Calculated properties

* Sc4FeAl3 (P4/mmm): r²SCAN volume 18.2 A^3/atom
* Sr₄CuAuAs₂ (P4/mmm, tetragonal): r²SCAN theoretical smallest valence-to-conduction band gap at the same k-point 0.788 eV
* VSnS2Se2 (Pm): LDA volume 20.4 A^3/atom
* Ga3BP4 (Amm2): HSEsol electron band mass 0.41 mₑ